Calculated properties

We ran SevenNet-l3i5 (machine-learned potential) on Si2SO3 (No. 9) (P1 order with 54% unlike pairs) and found that its ΔHf is -2.19 eV atom⁻¹.
We ran r²SCAN on the lanthanum uranium oxide La6UO12 (No. 148) (+0.5% biaxial strain in the (0001) plane) and found that its orientationally averaged effective hole mass (harmonic average) is 3.295 mₑ, its strain energy per atom is 0.602 meV/atom and its average in-plane normal stress (+ tensile, − compressive) is 1.168 GPa.
When the titanium niobium nitride Ti4NbN4 (No. 87) is calculated with r²SCAN, the K0 is 263 GPa.
When Fe4Co8SiGe3 (No. 221) is calculated with r²SCAN, the length of lattice vector a is 5.678 Å, the density is 8.536 g/cm³ and the average nearest-neighbor distance ⟨dNN⟩ is 2.445 Å.
We ran PBEsol on the lithium iron fluoride LiFeF6 (No. 148) and found that its wavenumber of the lowest-lying optical phonon at the Brillouin zone centre (negative if imaginary) is 41.27 cm⁻¹.
We ran r2SCAN+D3(BJ) on AsGaO3 (No. 99) and found that its volume per atom is 11.6 Å³/atom.
When the Ba-Mg-Al-Ga compound Ba4Mg4AlGa3 (No. 107) (+1.5% uniaxial strain along [110], other dimensions held) is calculated with r²SCAN, the strain energy per atom is 1.319 meV/atom and the tension-positive uniaxial stress is 0.997 GPa.
We ran r²SCAN on MgLuPd4In2 (R-3m) (-0.75% uniaxial strain along [0001]) and found that its length of lattice vector a is 4.658 Å, its lattice constant c is 22.44 Å, its density is 10.10 g/cm³, its average nearest-neighbor distance ⟨dNN⟩ is 2.757 Å, its minimum distance from Pd to its nearest neighbors is 2.740 Å and its first-shell Pd bond distance (max.) is 3.351 Å.